With r2SCAN, we obtain for an O atom (bonded to 2 In and 2 Zn; to 2 In and 1 Zn without the defect; 2.44 Å from the defect) at an O vacancy holding one H (charge +1; as H on metal; the missing O was bonded to 2 In and 2 Zn; nearest metals Zn at 1.5 Å, In at 2.2 Å, In at 2.3 Å, Zn at 2.3 Å and Zn at 3.4 Å) in a-InGaZnO (In:Ga:Zn = 3:1:1) (remark: such values missed their lab check; a learned potential made the glass) a ¹⁷O quadrupole coupling constant (C_Q) of 3.04 MHz and an EFG asymmetry parameter η of 0.68.
With LAK on r2SCAN geometries, we obtain for an O atom (bonded to 2 In and 2 Zn; 2.96 Å from the defect) at an O vacancy holding two H (charge 0; as two H on metals; the missing O was bonded to 1 In and 2 Zn; nearest metals Zn at 1.9 Å, In at 2.1 Å, Zn at 2.1 Å, Zn at 2.8 Å and Zn at 3.0 Å) in a-InGaZnO (In:Ga:Zn = 5:1:6) (remark: such values missed their lab check; a learned potential made the glass; includes a lasting rearrangement of the glass) a ¹⁷O quadrupole coupling constant (C_Q) of 3.84 MHz.
With r2SCAN, we obtain for an O atom (bonded to 3 In and 1 Zn; 3.42 Å from the defect) at an O vacancy (charge +2; the missing O was bonded to 2 In and 1 Ga; nearest metals Ga at 2.0 Å, In at 2.2 Å, In at 2.5 Å, Ga at 3.3 Å and Zn at 3.6 Å) in a-InGaZnO (In:Ga:Zn = 2:1:2) (remark: such values missed their lab check; a learned potential made the glass; includes a lasting rearrangement of the glass) a ¹⁷O quadrupole coupling constant (C_Q) of -1.29 MHz and an EFG asymmetry parameter η of 0.89.
Calculations on an O atom (bonded to 2 In and 1 Ga; 3.09 Å from the defect) at interstitial H (charge -1; as a hydroxyl; nearest metals Ga at 2.4 Å, In at 2.8 Å, Ga at 2.9 Å, Ga at 3.1 Å and Ga at 3.4 Å) in amorphous In-Ga oxide (In:Ga = 1:2) with HSE06 on r2SCAN geometries (remark: such values missed their lab check; a learned potential made the glass; metals trap two of the electrons, and in HSE06 such forms are almost never as stable as charge +1) yield a ¹⁷O quadrupole coupling constant (C_Q) of 6.49 MHz.
With LAK on r2SCAN geometries, we obtain for an O atom (bonded to 2 Ga and 1 Zn; 3.00 Å from the defect) at interstitial H (charge -1; as H on metal; nearest metals Ga at 1.5 Å, Ga at 2.5 Å, Ga at 2.8 Å, Ga at 2.9 Å and Ga at 2.9 Å) in non-crystalline Ga-Zn oxide of metal composition Ga:Zn = 5:1 (remark: such values missed their lab check; a learned potential made the glass; usually not the lowest form at this charge; includes a lasting rearrangement of the glass; the sign means little, as η is near 1) a ¹⁷O quadrupole coupling constant (C_Q) of 4.36 MHz.
With r2SCAN, we obtain for an O atom (bonded to 1 Ga and 2 Zn; 3.35 Å from the defect) at an O vacancy holding one H (charge +1; as H on metal; the missing O was bonded to 4 Zn; nearest metals Zn at 1.7 Å, Zn at 2.0 Å, Zn at 2.2 Å, Zn at 2.7 Å and Zn at 3.2 Å) in amorphous Ga-Zn oxide (Ga:Zn = 1:2) (remark: such values missed their lab check; a learned potential made the glass) a ¹⁷O quadrupole coupling constant (C_Q) of 5.26 MHz and an EFG asymmetry parameter η of 0.33.
Calculations on an O atom (bonded to 3 Ga at 1.84 to 1.89 Å) (the 2nd highest in coupling of 4 such) in non-crystalline Ga₂O₃ (defect-free, quenched sample 5) with HSE06 on r2SCAN geometries (remark: such values missed their lab check; a learned potential made the glass) yield a ¹⁷O quadrupole coupling constant (C_Q) of 6.17 MHz.
With r2SCAN, we obtain for an O atom (bonded to 1 In, 1 Ga and 1 Zn; 3.71 Å from the defect) at an O vacancy (charge +2; the missing O was bonded to 1 In and 2 Ga; nearest metals In at 1.9 Å, Ga at 2.5 Å, Ga at 2.6 Å, Ga at 3.0 Å and Ga at 3.3 Å) in a-InGaZnO (In:Ga:Zn = 2:3:1) (remark: such values missed their lab check; a learned potential made the glass) a ¹⁷O quadrupole coupling constant (C_Q) of 4.19 MHz and an EFG asymmetry parameter η of 0.78.
Calculations on an O atom (bonded to 3 In and 1 Zn; 2.88 Å from the defect) at an O vacancy holding one H (charge -1; as H on metal; the missing O was bonded to 2 In and 2 Zn; nearest metals Zn at 1.9 Å, In at 1.9 Å, Zn at 2.1 Å, In at 2.4 Å and Zn at 2.7 Å) in non-crystalline In-Zn oxide of metal composition In:Zn = 1:3 with LAK on r2SCAN geometries (remark: such values missed their lab check; a learned potential made the glass; it may ionize in a larger cell; metals trap two of the electrons, and in HSE06 such forms are almost never as stable as charge +1; the sign means little, as η is near 1) yield a ¹⁷O quadrupole coupling constant (C_Q) of 2.88 MHz.
Calculations on an O atom (bonded to 4 Zn; 2.62 Å from the defect) at interstitial H (charge -1; as H on metal; nearest metals Zn at 1.7 Å, Zn at 1.8 Å, Zn at 2.3 Å, Zn at 2.4 Å and Zn at 2.7 Å) in non-crystalline Ga-Zn oxide of metal composition Ga:Zn = 1:1 with HSE06 on r2SCAN geometries (remark: such values missed their lab check; a learned potential made the glass; usually not the lowest form at this charge; includes a lasting rearrangement of the glass) yield a ¹⁷O quadrupole coupling constant (C_Q) of -1.29 MHz.
Calculations on an O atom (bonded to 2 In and 1 Ga; 1.83 Å from the defect) at interstitial H (charge +1; as a hydroxyl; nearest metals Ga at 2.6 Å, In at 2.6 Å, In at 2.8 Å, In at 3.0 Å and In at 3.3 Å) in a-InGaZnO (In:Ga:Zn = 4:1:1) with r2SCAN (remark: such values missed their lab check; a learned potential made the glass; the structure isn't a minimum in HSE06; includes a lasting rearrangement of the glass; the sign means little, as η is near 1) yield a ¹⁷O quadrupole coupling constant (C_Q) of -3.74 MHz and an EFG asymmetry parameter η of 0.93.
With HSE06 on r2SCAN geometries, we obtain for an O atom (bonded to 2 In and 2 Zn; 3.73 Å from the defect) at interstitial H (charge +1; as a hydroxyl; nearest metals Zn at 2.3 Å, Zn at 2.3 Å, In at 2.5 Å, In at 2.6 Å and In at 2.7 Å) in non-crystalline In-Zn oxide of metal composition In:Zn = 5:1 (remark: such values missed their lab check; a learned potential made the glass) a ¹⁷O quadrupole coupling constant (C_Q) of -1.49 MHz.
Calculations on an O atom (bonded to 3 In and 1 Zn; 2.64 Å from the defect) at interstitial H (charge -1; as H on metal; nearest metals In at 1.8 Å, Zn at 2.2 Å, In at 2.8 Å, In at 3.2 Å and In at 3.2 Å) in a-InGaZnO (In:Ga:Zn = 10:1:1) with r2SCAN (remark: such values missed their lab check; a learned potential made the glass; usually not the lowest form at this charge; includes a lasting rearrangement of the glass) yield a ¹⁷O quadrupole coupling constant (C_Q) of 1.84 MHz and an EFG asymmetry parameter η of 0.88.
With HSE06 on r2SCAN geometries, we obtain for an O atom (bonded to 2 In and 2 Zn; to 3 In without the defect; 3.12 Å from the defect) at an O vacancy (charge +2; the missing O was bonded to 2 In and 1 Zn; nearest metals In at 2.4 Å, Zn at 2.6 Å, In at 2.8 Å, In at 3.0 Å and In at 3.1 Å) in non-crystalline In-Zn oxide of metal composition In:Zn = 2:1 (remark: such values missed their lab check; a learned potential made the glass) a ¹⁷O quadrupole coupling constant (C_Q) of 2.53 MHz.
With LAK on r2SCAN geometries, we obtain for an O atom (bonded to 2 Ga and 1 Zn; 3.46 Å from the defect) at an O vacancy with one H 2.8 Å away (charge -1; as H on metal; the missing O was bonded to 2 Ga and 1 Zn; the metals nearest to the vacant site are Ga at 1.5 Å, Ga at 1.5 Å, Zn at 2.6 Å, Ga at 3.5 Å and Zn at 3.5 Å) in non-crystalline Ga-Zn oxide of metal composition Ga:Zn = 2:1 (remark: such values missed their lab check; a learned potential made the glass; metals trap two of the electrons) a ¹⁷O quadrupole coupling constant (C_Q) of 4.88 MHz.
With LAK on r2SCAN geometries, we obtain for an O atom (bonded to 3 Ga; 2.96 Å from the defect) at an O vacancy (charge 0; the missing O was bonded to 3 Ga; nearest metals Ga at 1.4 Å, Ga at 1.6 Å, Ga at 2.8 Å, Ga at 3.2 Å and Ga at 3.4 Å) in non-crystalline In-Ga oxide of metal composition In:Ga = 1:5 (remark: such values missed their lab check; a learned potential made the glass) a ¹⁷O quadrupole coupling constant (C_Q) of 3.78 MHz.